PBEsol on rescaled r2SCAN geometries (VASP) gives Fe interstitial at the (111) intrinsic stacking fault in Ge (No. 227) (charge 0, relative to its lowest site in the bulk) (remark: not checked against measurements) a relative energy of the site adjacent to 6 germanium atoms at a distance of 1.6 Å from the middle of the fault of -0.168 eV.
HSE06 on r2SCAN geometries (VASP) predicts that substitutional In on the Si site at the (111) intrinsic stacking fault in Si (No. 227) (charge 0, with its carrier, as in a heavily doped crystal, relative to its site in the bulk) (remark: not checked against measurements; the cell has little or no gap) has a site energy at 0.4 Å from the fault center (hexagonal stacking) of -0.197 eV and a site energy at 2.8 Å from the fault center (hexagonal stacking) of -0.131 eV.
r2SCAN (VASP) predicts that Tl on Al's site at the intrinsic stacking fault on (111) in AlSb (F-43m) (charge 0, relative to its site in the bulk) (remark: not checked against measurements) has a segregation energy in a hexagonally stacked layer 0.5 Å from the fault centre towards the cation face of -0.020 eV, a relative defect energy ΔE at a hexagonal (h) site 3.1 Å from the fault mid-plane towards the anion-polar face of -0.019 eV, a site energy ΔE in a cubic stacking environment, 4.0 Å from the centre of the planar defect towards the cation-terminated face of 0.001 eV and a site energy ΔE in a cubic stacking environment, 11.2 Å from the centre of the planar defect towards the cation-terminated face of 0.000 eV.
HSE06 on r2SCAN geometries (VASP) gives N substituting for Si at the (0001) triple Shockley-type stacking fault, (5,3) in Zhdanov notation, in SiC (No. 186) (4H polytype, Zhdanov numbers counted towards the Si face, charge +1, relative to its cubic site in the bulk on the polar fault's lower-energy side) (remark: not checked against measurements; uncertain by about 0.01 eV from the potential step across the fault) a site energy at 0.9 Å from the fault center toward the anion face (cubic stacking) of 0.193 eV, a segregation energy in a hexagonally stacked layer 1.6 Å from the fault centre towards the cation face of 0.252 eV and a site energy at 3.5 Å from the fault center toward the anion face (cubic stacking) of 0.115 eV.
PBEsol on rescaled r2SCAN geometries (VASP) predicts that Si substituting for In at the (111) coherent twin boundary in InP (No. 216) (a rotation twin, charge +1, relative to its site in the bulk on the polar fault's lower-energy side) (remark: not checked against measurements; uncertain by about 0.005 eV from the potential step across the fault) has a relative defect energy ΔE at a hexagonal (h) site 1.3 Å from the fault mid-plane towards the anion-polar face of 0.031 eV and a site energy ΔE in a cubic stacking environment, 2.1 Å from the centre of the planar defect towards the cation-terminated face of -0.013 eV.
RPBE on rescaled r2SCAN geometries (VASP) predicts that Zr on Au's site at the intrinsic stacking fault on (111) in Au (Fm-3m) (relative to its site in the bulk) (remark: not checked against measurements) has a site energy at 1.2 Å from the fault center (hexagonal stacking) of 0.034 eV and a site energy at 3.6 Å from the fault center (cubic stacking) of 0.002 eV.
HSE06 on r2SCAN geometries (VASP) gives substitutional As on the N site at the (111) intrinsic stacking fault in AlN (No. 216) (charge 0, relative to its site in the bulk) (remark: not checked against measurements) a relative defect energy ΔE at a hexagonal (h) site 0.3 Å from the fault mid-plane towards the anion-polar face of 0.270 eV, a segregation energy in a hexagonally stacked layer 2.2 Å from the fault centre towards the cation face of 0.139 eV and a site energy ΔE in a cubic stacking environment, 4.7 Å from the centre of the planar defect towards the cation-terminated face of -0.064 eV.
r2SCAN (VASP) gives Na interstitial at the (111) intrinsic stacking fault in InSb (No. 216) (charge +1, relative to its lowest site in the bulk on the polar fault's lower-energy side) (remark: not checked against measurements; uncertain by about 0.005 eV from the potential step across the fault) a relative defect energy ΔE at a site with 3 antimony and 3 indium neighbours, 1.8 Å from the fault mid-plane on the cation-face side of -0.217 eV, a relative defect energy ΔE at a site with 4 indium and 6 antimony neighbours, 5.2 Å from the fault mid-plane on the cation-face side of -0.011 eV, a site energy at 5.2 Å from the fault center toward the anion face, next to 4 Sb of 0.038 eV, a defect site energy at a distance of 6.2 Å from the central plane of the fault in the anion-face direction (coordination: 4 In, 6 Sb) of -0.005 eV and a site energy at 9.0 Å from the fault center toward the anion face, next to 4 Sb of 0.049 eV.